Calculated properties

Task: estimate the r2SCAN+rVV10 result for the (110) surface plane of Rh2WO6 in P4_2/mnm.
Answer: E_surf 1.6 J/m^2

Q: What does DFT (r2SCAN) give for the (10-10) surface plane of TiSi7C8 in P3m1?
A: The E_surf is 2.3 J/m^2.

Q: What does r2SCAN+U give for the (11-20) surface plane of InCr2W2O3F9 in R32 (remark: may be polar)?
A: The E_surf is 1.1 J/m^2.

Task: estimate the DFT (r2SCAN) result for the (110) surface plane of AgGe4As3 in P-43m.
Answer: E_surf 0.5 J/m^2

Q: What does DFT (r2SCAN) give for the (110) surface plane of YNb2O6 in Pnma?
A: The E_surf is 1.1 J/m^2.

Q: What does r2SCAN+rVV10 give for the (10-13) surface plane of SbAsSe3 in P3_1?
A: The E_surf is 0.3 J/m^2.

Task: estimate the DFT (r2SCAN) result for the (102) surface of YThCrCoSi4 in Pmmn.
Answer: E_surf 1.7 J/m^2

Q: What does DFT (r2SCAN) give for the (001) surface of Ta30Ir7Cu3 in Pmmm?
A: The E_surf is 2.7 J/m^2.

Task: estimate the DFT (r2SCAN) result for the (110) surface plane of LiTaMnH6 in F-43m.
Answer: E_surf 0.7 J/m^2

Q: What does DFT (PBEsol) give for the (100) surface of KTaO3 in Pm-3m?
A: The E_surf is 0.9 J/m^2.

Task: estimate the DFT (r2SCAN) result for the (30-1) surface plane of Mn3PdP4 in P2_1/m.
Answer: E_surf 1.2 J/m^2

Q: What does DFT (r2SCAN) give for the (201) surface plane of Ti2Pd2In in P4/mbm?
A: The E_surf is 1.5 J/m^2.

Q: What does DFT (r2SCAN) give for the (100) surface of LuMn4Si2 in P42/mnm?
A: The E_surf is 1.9 J/m^2.

Q: What does DFT (r2SCAN) give for the (111) surface plane of tetragonal SiS2?
A: The E_surf is 0.7 J/m^2.

Task: estimate the DFT (r2SCAN) result for the (100) surface plane of Mn2Al3 in P4_132.
Answer: E_surf 1.5 J/m^2

Task: estimate the r2SCAN+rVV10 result for the (0001) surface plane of GeTe in R3m.
Answer: E_surf 0.1 J/m^2

Q: What does DFT (r2SCAN) give for the (101) surface plane of LiSr4CuNi2N4 in Fmmm (non-spin-polarized)?
A: The E_surf is 0.9 J/m^2.

Task: estimate the DFT (r2SCAN) result for the (10-11) surface plane of Y2Fe3Ru in R-3m.
Answer: E_surf 1.7 J/m^2

Q: What does DFT (r2SCAN) give for the (001) surface plane of ZrTi3CrMn3Fe4 in Cm?
A: The E_surf is 2.5 J/m^2.

Task: estimate the DFT (r2SCAN) result for the (101) surface plane of PrZn3 in Pnma.
Answer: E_surf 1.1 J/m^2

Q: What does DFT (r2SCAN) give for the (100) surface plane of ScCuGe in F-43m?
A: The E_surf is 1.5 J/m^2.

Task: estimate the DFT (r2SCAN) result for the (301) surface plane of W2MnB2 in P4/mbm.
Answer: E_surf 3.4 J/m^2

Q: What does DFT (r2SCAN) give for the (010) surface plane of Mg2NbN3 in Cmc2_1?
A: The E_surf is 1.7 J/m^2.

Q: What does r2SCAN+rVV10 give for the (121) surface plane of CoBrF in Pmn2_1 (remark: perhaps lowered by a distortion)?
A: The E_surf is 0.2 J/m^2.

Q: What does DFT (r2SCAN) give for the (001) surface plane of allabogdanite (Fe2P) in Pnma?
A: The E_surf is 1.9 J/m^2.

Task: estimate the DFT (r2SCAN) result for the (101) surface plane of LiBH4 in P4_2/m (remark: perhaps lowered by a distortion).
Answer: E_surf 0.1 J/m^2

Q: What does DFT (r2SCAN) give for the (110) surface plane of YBiO4 in P2/c?
A: The E_surf is 1.0 J/m^2.

Q: What does DFT (r2SCAN) give for the (111) surface plane of B19 WIr in Pmma?
A: The E_surf is 3.2 J/m^2.

Task: estimate the DFT (r2SCAN) result for the (101) surface plane of Cs4PH2I3 in Fmm2.
Answer: E_surf 0.1 J/m^2

Task: estimate the DFT (r2SCAN) result for the (10-11) surface plane of TiMnH in R3.
Answer: E_surf 1.5 J/m^2

Task: estimate the DFT (r2SCAN) result for the (001) surface plane of TaW4C5 in Amm2.
Answer: E_surf 3.6 J/m^2

Q: What does r2SCAN+rVV10 give for the (100) surface plane of K5Hg3Sn2Bi in Cmc2_1?
A: The E_surf is 0.3 J/m^2.